Calculated properties

Mo migration by the vacancy mechanism in HfB2 in P6/mmm (on Hf's site, paired with a vacancy of Hf) was studied in RPBE on r2SCAN geometries (remark: not checked against measurements; may not be converged with the cell's size), where its Eb(solute–vacancy), with Eb > 0 for attraction equals 0.55 eV. an added Ir atom in a-Ga₂O₃ (Fermi level at mid-gap) was studied in r2SCAN+rVV10 on r2SCAN geometries (remark: not checked against measurements; a learned potential made the glass), where its most stable charge state equals 3 e. The Liᵢ-N_O complex in alpha-quartz O₂Si (net spin 1 μB at charge -1 and 0 μB at charge -2, in a metastable form at charge -1) was studied in HISS (remark: one charge is never the lowest (negative U); the pair isn't bound at some charges; such values missed their lab check), where its relaxation energy in charge state -1, from the equilibrium geometry of charge state -2 equals 2.35 eV and its relaxation energy in charge state -2, from the equilibrium geometry of charge state -1 equals 2.69 eV. Within r2SCAN+rVV10//rev-vdW-DF2, the reaction Ru(C6H6)(chd)* → Ru(C6H6)* + chd* on Al-terminated RuAl(100) precovered with 4.3 C2H5 per nm² (1.61 nm² cell, chd: 1,3-cyclohexadiene) (remark: the same calculation in rev-vdW-DF2 missed its lab check on clean surfaces' barriers; only an estimate, as no saddle converged) is found to have an ETS − EIS, with the adsorbed reactant as initial state of 5.55 eV and an apparent activation energy relative to the gas-phase reactant of 4.90 eV. Ga on Al's site near the interface of amorphous Al2O3 on amorphous InGaZn4O7 (5.1 Å into the amorphous Al2O3 from interface 2, at a site bonded to 5 O) was studied in HSE06 hybrid DFT (remark: one site in one model; shallow levels aren't counted), where its stable charge state q for any EF in the a-InGaZn₄O₇ gap equals 0.00 e. Within r2SCAN+rVV10, the ligand transfer Cl* + Zn(C2H5)2 → C2H5* + ZnCl(C2H5), which hands C2H5 to a top Hf atom (originally bonded to 4 O and 3 Cl) on chlorinated (-111) facet of m-HfO₂ carrying 9.2 Cl per square nanometre (1.31 nm² cell) (remark: not checked against measurements; a far lower form of the product probably exists; includes the strain of a crowded layer; the product has a lower form) is found to have a ΔE (separated reactants → separated products) of 0.87 eV. The Sc_Si-O_C complex in 4H-CSi (4H polytype, charge 0, spin 1/2, on the hexagonal site of C and the quasi-cubic site of Si, about C1 symmetry, nucleus: Si with 4 C at 1.87 to 1.89 Å, 2.93 Å from the atom with the most spin) was studied in PBEsol on HSE06 geometries (remark: the isotropic part lacks core polarization), where its ²⁹Si isotropic hyperfine coupling constant equals -30.2 MHz and its silicon-29 dipolar hyperfine coupling constant (A∥ − A_iso)/2 equals -2.53 MHz. Within PBEsol on r2SCAN geometries, diffusion of interstitial Na in CNb in Fm-3m, no. 225 (remark: not checked against measurements; the ideal crystal is unstable in this method) is found to have an energy of the true interstitial relative to the lowest-energy configuration, in which it occupies a host site of 1.08 eV. An In atom (bonded to 5 O; 2.83 Å from the defect) at an O vacancy (charge +2; the missing O was bonded to 3 In; nearest metals In at 2.1 Å, In at 2.2 Å, In at 2.4 Å, In at 2.8 Å and In at 3.3 Å) in In₂O₃ with an amorphous structure was studied in HSE06 on r2SCAN geometries (remark: such values missed their lab check, which had only other elements; a learned potential made the glass), where its ¹¹⁵In nuclear quadrupole coupling constant (C_Q) equals -174 MHz. A Zn atom (bonded to 4 O; 2.63 Å from the defect) at interstitial H (charge -1; as a hydroxyl; nearest metals Zn at 2.5 Å, Zn at 2.6 Å, Zn at 2.6 Å, Ga at 2.7 Å and In at 2.7 Å) in amorphous multicomponent oxide with In, Ga and Zn cations in a mole ratio of 2:1:3 was studied in HSE06 on r2SCAN geometries (remark: such values missed their lab check; a learned potential made the glass; it may ionize in a larger cell; metals trap two of the electrons, and in HSE06 such forms are almost never as stable as charge +1), where its C_Q (e²qQ/h) of ⁶⁷Zn equals 12.9 MHz. Vacancy-assisted Ti migration in CW in P-6m2, no. 187 (on W's site, paired with a vacancy of W, rich limits set by the pure elements or spontaneous vacancies, ignoring other compounds) was studied in RPBE on r2SCAN geometries (remark: the same calculation in r2SCAN missed its lab check; may not be converged with the cell's size; diffusion in real samples may be far faster), where its Ea for diffusion, equilibrium cv, W-rich equals 9.43 eV and its Ea for diffusion, equilibrium cv, C-rich equals 9.03 eV. An O atom (bonded to 1 In, 1 Ga and 1 Zn at 1.81 to 2.10 Å) in amorphous multicomponent oxide with In, Ga and Zn cations in a mole ratio of 2:3:1 (defect-free, quenched sample 3) was studied in r2SCAN meta-GGA (remark: such values missed their lab check; a learned potential made the glass), where its ¹⁷O quadrupole coupling C_Q (eQV_zz/h) equals 6.15 MHz and its asymmetry parameter η of the electric field gradient tensor equals 0.56. Al₃Sc in Pm-3m, no. 221 (L12 structure, under a constant hydrostatic tension of 2 GPa, in tension along [111], other stresses relaxed, stress and strain counted from the hydrostatic state) was studied in DFT (PBEsol) (remark: not checked against measurements), where its ideal tensile strength σ_ideal at the first Cauchy stress maximum equals 14.0 GPa and its nominal tensile strain at the stress maximum equals 20 %. Within DFT-LDA, a perovskite SrTiO₃ supercell of 8 formula units with 2 O replaced by N and another 1 O removed (lowest arrangement found, stress-free, space group P1, pseudocubic axes a ≤ b ≤ c) (remark: the same calculation in r2SCAN+rVV10 missed its lab check; functionals disagree on whether it's polar; the cell is polar, so this may be a frozen ferroelectric's response; omits the quantum motion that keeps real SrTiO3 non-polar) is found to have an ω_soft (E ∥ a) of 106 cm-1, a soft-mode frequency along the c axis of 99 cm-1, a soft-mode fraction of the ionic dielectric tensor component ε_ion,aa of 0.15 and a Δε_soft/ε_ion along c of 0.10. Within rev-vdW-DF2, the transition state for diffusion of B into the Mo(111) surface (1.9 B atoms/nm², between its most stable site up to 2.15 Å deep and that 2.15 to 4.3 Å deep) is found to have a B vibrational frequency (lower of two transverse modes, frozen lattice) of 682 cm-1 and a frozen-host vibration frequency of the boron atom for the harder of its two modes transverse to the path of 726 cm-1. H₃PO₄-mediated scission of the B–N bond in B(NH₂)₂–NHB(NH₂)₂ in water (boron nitride cluster model) (3 further explicit waters, etchant at 1 mol/L, associative path) was studied in ωB97M-V/C-PCM//B3LYP-D4 (remark: this method missed its lab check), where its reactant-complex free energy at 25 °C, referenced to the free reactants equals 13.7 kJ mol⁻¹, its ΔG at 25 °C from the separated reactants to the first transition state (B–O bond formation with hydrogen transfer) equals 30.9 kJ mol⁻¹, its relative Gibbs energy of intermediate 1 (adduct, 25 °C, separated reactants = 0) equals -31.4 kJ mol⁻¹, its free energy of the hydrogen-transfer transition state TS2 with respect to the isolated reactants at 25 °C equals -18.4 kJ mol⁻¹, its relative Gibbs energy of the adduct INT2 (25 °C, separated reactants as zero) equals -5.0 kJ mol⁻¹ and its Gibbs energy ΔG of transition state 3 (hydrogen transfer step) with respect to infinitely separated reactants at 25 °C equals -19.8 kJ mol⁻¹.